Calculated properties

Compound & System & Functional & Remark & Result \\
\hline
rutile TiO$_2$ codoped with 1 Al_Ti and 1 Ta_Ti per 8 f.u. & lowest arrangement found, (101) film clamped to the lattice of MoO2, space group P1 & GGA-PBEsol & not checked against measurements; for one orientation of the dopants & energy of the strained cell relative to the stress-free cell 88.9 meV per formula unit; mean of the two in-plane principal stresses (tension taken as positive) 10.0 GPa; in-plane misfit strain from the basal lattice constant (tensile positive) 5.52 %; in-plane misfit strain from the c lattice constant (tensile positive) -5.96 % \\
rutile-phase TiO$_2$ & (111) film clamped to the lattice of RuO2, space group Cm & DFT-LDA & not checked against measurements; its symmetry isn't settled & energy of the strained cell relative to the stress-free cell 31.3 meV per formula unit; mean of the two in-plane principal stresses (tension taken as positive) -4.7 GPa; in-plane misfit strain from the basal lattice constant (tensile positive) -2.67 %; in-plane misfit strain from the c lattice constant (tensile positive) 5.42 % \\
perovskite-type SrTiO$_3$ in which calcium replaces 4 of the strontium atoms in 8 formula units & one quasi-random cell, (110) film clamped to the lattice of SrRuO3, space group Pm & DFT-LDA & not checked against measurements; the perovskite cell's tilts and polarity may come from its cation order; functionals give different space groups; for one orientation of the dopants & energy of the strained cell relative to the stress-free cell 19.5 meV per formula unit \\
RP Sr$_5$Ti$_4$O$_{13}$ & (001) film clamped to the lattice of SrRuO3, space group C2/c & DFT-LDA & not checked against measurements & energy of the strained cell relative to the stress-free cell 9.5 meV per formula unit; mean of the two in-plane principal stresses (tension taken as positive) 1.2 GPa; biaxial misfit strain (+ tensile, − compressive) 0.43 % \\